DFT results

| Crystal | Theory | Remark | Result |
|---|---|---|---|
| AuZr electrode on a-Al2O3 | r2SCAN with HSE06 band edges | a learned potential made the glass; doubtful | hole Schottky barrier 4.54 eV |
| gallium nitride (000-1)–Ti5Sn3 interface | r²SCAN | - | specific interfacial energy 0.10 J/m2 |
| 1L-h-BN/zirconium ditelluride interface | r2SCAN+rVV10 | - | Wad (unrelaxed) 0.244 J/m2; interfacial spacing 3.593 angstrom; work function Φ of the contact 5.012 eV; vacuum level change (sheet-covered minus bare surface) -0.171 eV |
| P-43n Ag3PO4(110) on Pm-3m BaZrO3(110) | r2SCAN+rVV10 with HSE06 band edges | - | valence band offset Ev(Ag3PO4) − Ev(BaZrO3) 0.20 eV; conduction band offset Ec(Ag3PO4) − Ec(BaZrO3) -2.71 eV |